Calculated properties

the gas-phase dissociative ionization e⁻ + RhCp(CO) → Rh(CO) + Cp⁺ + 2 e⁻ was studied in CCSD(T)//ωB97X-D3(BJ) (remark: not checked against measurements; some of this molecule's thresholds have a large triples correction; a ground state's spin is unsure), where its thermochemical threshold E_th(0 K) equals 11.62 eV.
Within PBE0-D3(BJ)//ωB97X-D3(BJ), the gas-phase EI fragmentation pathway TiOI + e⁻ → TiI + O⁺ + 2e⁻ (remark: not checked against measurements) is found to have a thermochemical threshold E_th(0 K) of 20.65 eV.
Within CCSD(T)//ωB97X-D3(BJ), the gas-phase dissociative ionization e⁻ + BH2(PH3) → BH(PH3)⁺ + H + 2 e⁻ (remark: not checked against measurements) is found to have a thermochemical threshold E_th(0 K) of 11.18 eV.
dissociative electron attachment to gas-phase CrO2Br yielding O⁻ and CrOBr was studied in CCSD(T)//ωB97X-D3(BJ) (remark: not checked against measurements; some of this molecule's thresholds have a large triples correction; spin-contaminated), where its thermochemical threshold E_th(0 K) equals 3.39 eV.
the gas-phase dissociative electron attachment e⁻ + WHF2 → WF2 + H⁻ was studied in B2GP-PLYP-D3(BJ)//ωB97X-D3(BJ) (remark: not checked against measurements; a ground state's spin is unsure), where its thermochemical threshold E_th(0 K) equals 1.93 eV.
Within PBE0-D3(BJ)//ωB97X-D3(BJ), the gas-phase dissociative ionization e⁻ + Pt(acac) → Pt + acac⁺ (rearranged) + 2 e⁻ (acac: acetylacetonato) (remark: not checked against measurements; a ground state's spin is unsure) is found to have a thermochemical threshold E_th(0 K) of 11.22 eV.
the gas-phase dissociative ionization e⁻ + SiMe(NH2)3 → Si(NH2)3⁺ + CH3 + 2 e⁻ was studied in CCSD(T)//ωB97X-D3(BJ) (remark: not checked against measurements), where its thermochemical threshold E_th(0 K) equals 9.37 eV.
the NH3⁺ + SiF4 + 2e⁻ fragmentation channel of gas-phase SiF4(NH3) under electron impact was studied in B2GP-PLYP-D3(BJ)//ωB97X-D3(BJ) (remark: not checked against measurements), where its thermochemical threshold E_th(0 K) equals 10.32 eV.